DFT results

Within HSE06, NbO (I-4m2) is found to have a theoretical energy gap of 0.00 eV. Measurements on NbO (NaCl type, Pm-3m) find a band gap of 0 eV (a metal, no gap).